DFT results

gold dialuminide in Fm-3m, boron trapped by the gold vacancy by RPBE on rescaled r2SCAN geometries (remark: not checked against measurements; the lowest interstitial has a host atom off its site, which may take a high barrier to reach) -> log₁₀(N_vac/N_host) for a trapped B fraction of 0.5 at T = 100 °C -44.5, log₁₀(N_vac/N_host) for a trapped B fraction of 0.5 at T = 400 °C -24.5, log₁₀(N_vac/N_host) for a trapped B fraction of 0.5 at T = 800 °C -15.3